Compound, System, Theory, Remark, Substitutional energy of Ge at the Si site (μ_Ge and μ_Si from the pure solids) [eV]
Ge in place of one Si atom 5.1 Å below the Si-terminated C49-TiSi2(021) surface, axes a < c < b, RPBE on rescaled rev-vdW-DF2 geometries, the same calculation in rev-vdW-DF2 missed its lab check on pure metals; the real surface would probably be partly covered by its own adatoms, 0.35